First-principles data

* InSnCu₂ intermetallic [P-3m1, no. 164], P-3m1 order with 75% unlike pairs: r²SCAN volume 18.5 Å³ per atom